First-principles data

MnV₃NbTa in R3m, rhombohedral, under biaxial strain of -1% in the (0001) plane; PBE; lattice constant a 4.992 Å; lattice constant c 12.12 Å; density 9.172 g/cm³; mean distance to the nearest neighbour 2.620 Å; shortest distance from Nb to its first shell of neighbours 2.898 Å; longest distance from Nb to its first shell of neighbours 3.051 Å